| Compound | Symmetry | System | Functional | Theoretical Kane parameter Ep for the transition across the lowest direct bandgap [eV] |
|---|---|---|---|---|
| sodium zinc phosphide NaZnP | P4/nmm, no. 129 | gap: HSE06, wavelength: 589, thickness: 500 | DFT (r2SCAN) | 0.00 |